First-principles data

formula  space group  theory  remark  energy of formation [eV per atom]
LiLaTe₂  R3̄m, no. 166  PET-OMat-S+D3(BJ) (machine-learned potential)  -  -1.37
MgHg3S4  P-43m  PBEsol  -  -0.50
Y₂MoAl₃  R3̄m, no. 166  rMS-RPBEl  -  -0.38
Gd₃RbNa₂S₆  C2/m, no. 12  PBEsol  -  -1.86
Pd₅CdAs  P4/mmm, no. 123  vdW-DF-C09  doubtful: it includes the strain energy of another functional's geometry  -0.33
Pb₃ZnSe₄  Amm2, no. 38  vdW-DF2  -  -0.57
BeHgCdSe₃  Imm2, no. 44  SevenNet-0 (machine-learned potential)  -  -0.47
Mg₂CaI₆  C2/m, no. 12  optPBE-vdW  -  -1.60
K₂TiWN₄  I4̄, no. 82  r2SCAN  -  -0.99
Pt5IrSi3  Amm2  r2SCAN  -  -0.61
ordered Ga₁.₅Al₀.₅P₀.₅As₀.₅Bi  Pmm2, no. 25  r2SCAN+rVV10  doubtful: it includes the strain energy of another functional's geometry  -0.16
MgV₂S₆  C2/m, no. 12  MS0  doubtful: it includes the strain energy of another functional's geometry  -0.73